Calculated properties

(001)-oriented cubic Pt surface (Fm3̄m, #225), 6.0 Å film / DFT (LDA) / density of states N(E) averaged over approximately E_F ± 0.2 eV: 1.933 states/eV per atom